| Compound | Space group | Case | Functional | Remark | γ_surf [J/m2] |
|---|---|---|---|---|---|
| CaPdSb(100) slab | Pnma, no. 62 | - | r2SCAN+rVV10 | - | 1.08 |
| Rb2Te2(11-20) slab | P-62m, no. 189 | - | r2SCAN+rVV10 | - | 0.24 |
| Zr23S32(1-10) slab | P1, no. 1 | - | r²SCAN | - | 0.55 |
| FeCo4Ni4(301) slab | I4/mmm, no. 139 | - | r²SCAN | - | 2.25 |
| Ho2CTe | P63/mmc | (0001) surface | r2SCAN+rVV10 | - | 1.26 |
| Zr3TaGa2N2(01-11) slab | P3m1, no. 156 | - | r²SCAN | - | 1.66 |
| Cr8O21(011) slab | P-1, no. 2 | - | r2SCAN+U | - | 0.34 |
| ordered In0.75Al0.25N(10-1) slab | Cm, no. 8 | - | r²SCAN | - | 1.55 |
| Ti2GaN | P63/mmc | (10-12) surface | r²SCAN | - | 2.15 |
| Gd2CdSe4(100) slab | Fd-3m, no. 227 | - | r2SCAN+rVV10 | may be polar | 0.73 |
| ZnAl2GeN4(010) slab | Pmn2_1, no. 31 | - | r²SCAN | - | 1.98 |
| ordered Ge0.125Si0.875(100) slab | P1, no. 1 | - | r²SCAN | may be polar | 1.61 |